Computed values

According to r2SCAN+rVV10, P63/mmc Ti2AlC(0001) on I-42m Cu2WS4(001) (remark: this method failed a lab check: work of separation) has a work per unit area to separate the interface into two free surfaces of 2.88 J/m2.
According to r2SCAN+rVV10, monoclinic AlNbO4(110) covered by tetragonal CuGaS2(110) has a work per unit area to separate the interface into two free surfaces of 0.85 J/m2, a shortest interatomic distance across the interface of 1.90 angstrom and an interface dipole of 0.55 eV.
At the r2SCAN+rVV10 level, P-6m2 WN(0001) on P2/c Lu2WO6(001) (remark: this method failed a lab check: work of separation) shows a work per unit area to separate the interface into two free surfaces of 3.18 J/m2.
At the r2SCAN+rVV10 level, I-43d Cu15Si4(110) on F-43m HoAuSn(110) (remark: this method failed a lab check: work of separation) shows a work per unit area to separate the interface into two free surfaces of 2.86 J/m2.
At the r2SCAN+rVV10 level, rhombohedral Sb2Te3(0001) covered by monoclinic ZrS3(001) shows a work per unit area to separate the interface into two free surfaces of 0.28 J/m2, a shortest interatomic distance across the interface of 3.75 angstrom and an interface dipole of -0.01 eV.
According to r2SCAN+rVV10, orthorhombic SrHfO3(010) covered by rock-salt NiO(100) has a work per unit area to separate the interface into two free surfaces of 2.29 J/m2, a shortest interatomic distance across the interface of 2.09 angstrom and an interface dipole of 0.33 eV.
At the r2SCAN+rVV10 level, trigonal BaSb2O6(10-12) covered by cubic ZrO2(110) shows a work per unit area to separate the interface into two free surfaces of 1.93 J/m2, a shortest interatomic distance across the interface of 1.97 angstrom and an interface dipole of -0.82 eV.
At the r2SCAN+rVV10 level, hexagonal Ti2AlC(0001) covered by D019 Ti3Al(0001) shows a work per unit area to separate the interface into two free surfaces of 4.46 J/m2, a shortest interatomic distance across the interface of 2.69 angstrom and a ΔΦ (film relative to the substrate) of -0.36 eV.
At the r2SCAN+rVV10 level, Ag(111) on AlF3(10−10) (rhombohedral trifluoride structure) (remark: this method failed a lab check: a work of adhesion's change between two substrates) shows a reversible work per unit area to separate the interface into two free surfaces of 0.22 J/m2, an adhesion energy Wad (capped at twice the metal's surface energy) of 0.22 J/m2 and an equilibrium wetting angle θeq of 145 deg.
According to r2SCAN+rVV10, Ag(001) on BiOCl(001) (matlockite structure) (remark: this method failed a lab check: a work of adhesion's change between two substrates) has a reversible work per unit area to separate the interface into two free surfaces of 0.46 J/m2, an adhesion energy Wad (capped at twice the metal's surface energy) of 0.46 J/m2 and an equilibrium wetting angle θeq of 130 deg.
According to r2SCAN+rVV10, P21/m Pt6Si5(001) on P4/mcc NbTe4(110) has a work per unit area to separate the interface into two free surfaces of 1.15 J/m2, a shortest interatomic distance across the interface of 2.62 angstrom and a ΔΦ (film relative to the substrate) of 1.24 eV.
According to r2SCAN+rVV10, a film of Cu(111) on rock salt-type NbN(001) has a reversible work per unit area to separate the interface into two free surfaces of 2.08 J/m2, an adhesion energy Wad (capped at twice the metal's surface energy) of 2.08 J/m2, an equilibrium wetting angle θeq of 83 deg and an interfacial distance of 2.40 angstrom.
At the r2SCAN+rVV10 level, cubic LuNiSb(110) covered by orthorhombic NdRhO3(100) shows a work per unit area to separate the interface into two free surfaces of 2.86 J/m2, a shortest interatomic distance across the interface of 2.02 angstrom and an interface dipole of 0.53 eV.
At the r2SCAN+rVV10 level, tetragonal Ga2Te5(100) covered by orthorhombic SnS(100) shows a work per unit area to separate the interface into two free surfaces of 0.22 J/m2, a shortest interatomic distance across the interface of 3.52 angstrom and an interface dipole of -0.01 eV.
At the r2SCAN+rVV10 level, a film of Ce(111) on Y-terminated aluminium diboride-type YB2(11−21) shows a reversible work per unit area to separate the interface into two free surfaces of 2.10 J/m2, an adhesion energy Wad (capped at twice the metal's surface energy) of 2.10 J/m2, an equilibrium wetting angle θeq of 63 deg and an interfacial distance of 2.17 angstrom.
At the r2SCAN+rVV10 level, monoclinic Ta2O5(110) covered by hexagonal Ti2GaC(0001) (remark: this method failed a lab check: work of separation) shows a work per unit area to separate the interface into two free surfaces of 3.06 J/m2.